DFT results

Q: What does RPA@r2SCAN give for intermetallic V2IrRh5 (I4/mmm)?
A: The mixing energy relative to VIr3 and VRh3 in the Pm-3m structure is -43.54 meV per atom.

Task: estimate the PBEsol result for BeGaAlTe4 (I-4) (+1.6% biaxial strain in the (001) plane, other dimensions held).
Answer: lowest ω_opt(Γ) (< 0 if imaginary) 66.68 1/cm